DFT results

compound; symmetry; functional; remark; structural energy difference relative to the C2/m form [meV atom⁻¹]
Ga2O3 (gallium sesquioxide); P63/mmc, #194; PET-OMAD-S (machine-learned potential); -; 67.69
MoAs2; Pa-3; HSE06; doubtful: it includes the strain energy of another functional's geometry; 533.8
wolframite-type gallium orthoniobate; -; r2SCAN; -; 0.08
CsBeAs; P-6m2; r2SCAN; -; 115.0